{"compound": "YScAlInN4", "space_group": "P2/m", "system": "neutral Sc-on-Al antisite, 32-atom cell", "method": "r²SCAN", "average outward displacement of the defect's nearest neighbors [Å]": 0.073, "displacement d_max of the most displaced host atom [Å]": 0.098}
{"compound": "In3Se2S", "space_group": "P3m1, #156", "system": "neutral selenium-on-sulfur antisite (site 2 of 2), 36-atom cell", "method": "r2SCAN+D3(BJ)", "average outward displacement of the defect's nearest neighbors [Å]": 0.055, "displacement d_max of the most displaced host atom [Å]": 0.059}
{"compound": "MgCd2Zn3Te6", "space_group": "Pmm2, #25", "system": "neutral tellurium monovacancy (site 6 of 6), 24-atom cell", "method": "r²SCAN", "average outward displacement of the defect's nearest neighbors [Å]": -0.335, "displacement d_max of the most displaced host atom [Å]": 0.933}
{"compound": "Ga2O3", "space_group": "R3m", "system": "neutral O vacancy (site 2 of 3), 35-atom cell", "method": "r²SCAN", "average outward displacement of the defect's nearest neighbors [Å]": -0.200, "displacement d_max of the most displaced host atom [Å]": 0.201}
{"compound": "Ta4CN", "space_group": "C2/m, #12", "system": "neutral carbon monovacancy, 36-atom cell", "method": "r²SCAN", "average outward displacement of the defect's nearest neighbors [Å]": 0.011, "displacement d_max of the most displaced host atom [Å]": 0.035}
{"compound": "K3ZrNb2O9", "space_group": "P-3m1", "system": "neutral K vacancy (site 1 of 2), 30-atom cell", "method": "r²SCAN", "average outward displacement of the defect's nearest neighbors [Å]": 0.016, "displacement d_max of the most displaced host atom [Å]": 0.082}
{"compound": "Sc6InGa", "space_group": "P4/mmm", "system": "neutral Sc vacancy (next to 4 In and 8 Sc), 32-atom cell", "method": "r²SCAN", "average outward displacement of the defect's nearest neighbors [Å]": -0.049, "displacement d_max of the most displaced host atom [Å]": 0.101}
{"compound": "Sn3Ge3Si8", "space_group": "R3m", "system": "neutral Ge vacancy (site 2 of 3), 42-atom cell", "method": "r²SCAN", "remark": "doubtful: a label or description may not fit the structure that was computed", "average outward displacement of the defect's nearest neighbors [Å]": -0.544}